formula; space group; theory; remark; highest-frequency Γ mode without LO–TO splitting [1/cm]
MoWS3Te; P3m1; r²SCAN+D3(BJ); without LO-TO splitting; 458